Computed values

At the LAK on r²SCAN geometries level, MgZnO2 (Pmc21) with Al on 3.12% of the Mg sites (6.6×10²⁰ cm⁻³) (ordered alloy, periodic array of neutral dopants, at the undoped r2SCAN lattice, no spin-orbit coupling) (remark: the same calculation in HSE06 missed its lab check) shows a calculated shift in bandgap energy from the undoped to the doped crystal (host-like band edges) of -0.036 eV.
According to PBEsol on HSE06 geometries, a N–H defect pair (N_O–H_i) in A-type La2O3 (charge +1, spin 1/2, on the O site with 6 La at a mean 2.73 Å, about C1 symmetry, nucleus: La with 6 O at 2.27 to 2.69 Å, 1 H at 2.52 Å and 1 N at 2.92 Å, 2.92 Å from the atom with the most spin) (remark: this charge is never the stable one; another electronic state than HSE06's; the isotropic part lacks core polarization) has a ¹³⁹La Fermi contact hyperfine coupling of -9.83 MHz and an axial component T of the ¹³⁹La A-tensor (A∥ = a_iso + 2T) of 4.29 MHz.
According to transition-state theory on r²SCAN+rVV10, the reaction O-H* + VCp2 → O-V(C5H5)* + CpH (first ligand exchange) on α-cristobalite SiO2(101) with 4.9 single silanols per nm² (1.63 nm² cell) (remark: this method missed its lab check on barriers; a second program differs on some of this step's energies; the products lie above the transition state) has a log10 of the rate constant in s⁻¹ from the adsorbed state at 100 °C of -0.4, a log10 of the rate constant in s⁻¹ from the adsorbed state at 200 °C of 2.4, a log10 of the rate constant in s⁻¹ from the adsorbed state at 300 °C of 4.1 and a log10 of the rate constant in s⁻¹ from the adsorbed state at 400 °C of 5.4.
According to HSE06 ΔSCF on r²SCAN+rVV10 geometries, a Ru atom (in a molecule with no bond to the surface; bonded to 10 C) of intact adsorbed Ru(EtCp)2 on β-Si3N4(0001) surface with 6.0 NH2 and 6.0 NH groups per nm² (at a coverage of 0.67/nm²) (remark: not checked against measurements; less sure for a transition metal in a compound) has a core-level Ru 3d5/2 binding-energy shift (relative to Ru bonded to 10 C in gaseous Ru(EtCp)2) of -0.79 eV.
At the hybrid DFT (HSE06) level, a Be substitutional on Si adjacent to a vanadium substitutional on Si in 4H-SiC (4H polytype, charge 0, spin 1/2, on the hexagonal site of Si and the quasi-cubic site of Si, about C1 symmetry, nucleus: Si with 4 C at 1.86 to 1.90 Å, 1.86 Å from the atom with the most spin, the highest in isotropic coupling's size of 3 such) (remark: the isotropic part lacks core polarization) shows a ²⁹Si HFC Axx (principal value of smallest magnitude) of 25.1 MHz, a ²⁹Si A-tensor principal component of second-largest magnitude of 28.1 MHz and a largest-magnitude principal component of A(²⁹Si) of 29.9 MHz.
At the rev-vdW-DF2 level, the SiH3N(CH3)2 adsorbate on the Si termination of Mo3Si(110) with an existing CO adlayer (3.0 CO nm⁻²) (in-plane cell area 1.35 nm²) shows a longest Si-H bond length in the adsorbate of 1.72 Å.
According to HSE06-D3(BJ)//r²SCAN+rVV10, the reaction In(CH3COO)2* + F* + CH3COOH(g) → In(CH3COO)3* + HF(g) at a top In atom (originally bonded to 3 O and 3 F) on F-terminated bixbyite In2O3(111) (3.4 F nm⁻²) (surface area of 1.78 nm² per cell) (remark: not checked against measurements; a state may be metastable) has a reaction energy of ligand uptake of -0.19 eV.
At the LC-ωPBE-D3(BJ)/SMD//B3LYP-D4 level, the aqueous cleavage of the Si-N bond of Si(NH2)3-N(SiH3)2 (a cluster model of silicon nitride) by HCl (3 further explicit waters, etchant at 1 mol/L, its parts already together, direct path with no adduct) (remark: this method missed its lab check; the change with temperature is unreliable; another of the molecules may react from a side branch more easily; ωB97M-V's Si-N barriers are far below those from measured etch rates) shows a log10 of the per-bond transition state theory rate in s⁻¹ at 80 °C with 1 M preformed etchant complex of 0.3.
According to DFT (r2SCAN), O substituting for N at the Σ3 (111)[1-10] symmetric tilt grain boundary in rock-salt TiN (Γ = 1/0.70 atoms/nm²) (remark: not checked against measurements; the fracture surfaces are metastable) has an effect of solute on work of separation, per solute atom, Rice-Wang (positive = cohesion-enhancing, negative = embrittling), ground-state solute site on either fracture surface of -2.20 eV, a change in work of separation per unit area (solute at its most stable site on either fracture surface) of -0.50 J m-2 and a solute segregation energy to the free surface of TiN, substitutional bulk reference, most favourable site on either fracture surface (negative favours segregation) of -2.29 eV.
According to G0W0@ωB97X-D3(BJ)//ωB97X-D3(BJ), gaseous ZnCl(OAc) (name: (acetato)chlorozinc) has an EB of occupied level 1 (numbered from the HOMO, degenerate levels grouped) of 11.2 eV.
At the rev-vdW-DF2 level, the band of the bend of SH bonded to three Mo (the lower in wavenumber of 2 such; one mode per cell) at the reacting site after the step H2S → SH* + H* (H2S dissociates at a bond to H) on Mo(110), with half a layer of O in threefold hollows (2×1) (1.1 nm² cell) (remark: not checked against measurements; the product may have lower forms) shows a surface-normal component of the infrared intensity per cell of 0.0 km/mol.
At the r²SCAN-D4//ωB97X-D3(BJ) level, the gas-phase addition WO2Cl2 + HBr → WO(OH)BrCl2 (remark: not checked against measurements) shows an enthalpy of reaction at 298 K of -40.9 kJ mol⁻¹.
According to r²SCAN molecular dynamics, the recoil ejection of HF from the surface of a-HfO2 dosed with 10.0 HF per nm², starting from the bare surface (HF with 1 F-Hf bond to the surface given 1.57 eV of translational energy straight out along the normal, its F starting 1.84 Å under the highest atom, single run in a 1.19 nm² cell at 0 K) (remark: may be off, as the trajectory didn't conserve energy well; a learned potential made the glass) has an outward normal displacement Δz of HF at 13.3 fs of 0.500 Å, an outward normal displacement Δz of HF at 28.3 fs of 1.01 Å, an outward normal displacement Δz of HF at 44.8 fs of 1.50 Å, an outward normal displacement Δz of HF at 65.8 fs of 2.01 Å, an outward normal displacement Δz of HF at 92.8 fs of 2.52 Å and an outward normal displacement Δz of HF at 125.8 fs of 3.00 Å.
At the B3LYP-D4/C-PCM level, the second transition state in the aqueous cleavage of the Si-F bond of Si(OH)3-F by acid hydrolysis with H3O⁺ (no further explicit waters, etchant at 1 mol/L, associative path; at this point: Si-F breaks and H transfer) shows a Si-F bond distance (bond to the leaving group) of 2.054 Å and an imaginary frequency magnitude of 1074 1/cm.
At the transition-state theory on PBEsol level, a single Ag adatom at a close-packed step of Rh(100) (remark: the same calculation in r2SCAN+rVV10 missed its lab check on barriers) shows a single-path rate of terrace migration by hopping at 25 °C of 5500 s⁻¹, a single-path rate of terrace migration by hopping at 100 °C of 300000 s⁻¹, a single-path rate of terrace migration by hopping at 250 °C of 2.9e+07 s⁻¹ and a single-path rate of terrace migration by hopping at 400 °C of 3.7e+08 s⁻¹.
At the r²SCAN+rVV10 level, an N atom (bonded to 2 C and Hf, and to Ge of the surface; one of 2 alike) of intact adsorbed HfCp(NMe2)3 on clean Ge(100)-p(2×2) with buckled dimers (at a coverage of 0.78/nm²) (remark: partly dissociated, with a bond stretched by over 18%) shows a N-C bond distance of 1.48 Å, a N-Hf bond distance of 2.42 Å, an interatomic distance of the N-Ge bond (adsorbate to substrate) of 2.04 Å and a height above the topmost non-hydrogen atom of the adsorbate-free surface of 1.5 Å.